Computed values

the (001) NiSeS surface (No. 198) (thickness t = 14.2 Å) was studied in HISS (remark: doubtful: it includes the strain energy of another functional's geometry), where its surface energy equals -0.59 J m⁻².

Within LDA, Pb substituting for Sn in SnSb2Te4 (R-3m) (1 in 4) is found to have a calculated widest band gap in the vicinity of the Fermi level of 0.235 eV.

Within vdW-DF2, a neutral Te vacancy (site 5 of 6) in BiSb2GaTe6 (No. 8) (simulation box of 30 atoms) (remark: doubtful: the average over energy may be far from the value at the Fermi level itself, and can even change the other way) is found to have a mean density of states in a window of roughly ±0.4 eV centred on EF of 0.328 states/eV per atom.

Within PBEsol, Bi incorporated on the Sn sublattice in HfRh6Sn (No. 123) (1-in-4 replacement) is found to have an energy of substitution of 0.98 eV.